At the DFT (r2SCAN) level, Na2H3CO4F [P21/m] (under biaxial strain of +1% in the (010) plane) shows an electron effective mass of 0.58 electron masses.
According to r2SCAN+D3(BJ), tin(IV) chloride [P2/c] (under biaxial strain of +2.4% in the (001) plane) (remark: doubtful) has an electron effective mass of 0.89 electron masses.
At the mBJ level, Li2TaNbO6 [P4/m] shows an electron effective mass of 0.60 electron masses.
According to RPBE, Ga3PAs2 [P3m1] (under +2.25% shear between [0001] and [1-100]) has an electron effective mass of 0.05 electron masses.
At the rev-vdW-DF2 level, Ga2B2N3As [Pmm2] (4 GPa) shows an electron effective mass of 0.46 electron masses.
According to vdW-DF, ScCu3Se3 [R-3] (5 GPa) has an electron effective mass of 0.98 electron masses.
At the DFT (PBEsol) level, Mg4SeTe3 [P-4m2] shows an electron effective mass of 0.19 electron masses.
At the PBE+D3(BJ) level, Cu2GaAlTe4 [I-4] (uniaxially strained by +2.4% along [100]) shows an electron effective mass of 0.05 electron masses.
At the DFT (r2SCAN) level, InGa3N4 [P3m1] shows an electron effective mass of 0.13 electron masses.
At the DFT (r2SCAN) level, LiBiO3 [R-3] (on the lattice of LiNbO3) shows an electron effective mass of 0.41 electron masses.
According to DFT (PBE), ScInN2 [P3m1] (at 5 GPa) has an electron effective mass of 0.21 electron masses.
At the DFT (PBEsol) level, BiSb3Se2Te4 [Cm] (biaxially strained by +1.6% in the (001) plane, cell otherwise fixed) (remark: doubtful: the gap is so narrow that the bands may be inverted) shows an electron effective mass of 0.20 electron masses.
According to DFT (PBE), Y6AlGaN8 [C2/m] (remark: doubtful) has an electron effective mass of 0.28 electron masses.
At the DFT (PBE) level, SnSiSe4 [C2] (under biaxial strain of -3% in the (010) plane) shows an electron effective mass of 0.44 electron masses.
At the DFT (PBE) level, Ga2Al3As5 [R3m] (under biaxial strain of -4.5% in the (10-10) plane) shows an electron effective mass of 0.16 electron masses.
At the DFT (PBE) level, gallium orthophosphate [I-4] shows an electron effective mass of 0.58 electron masses.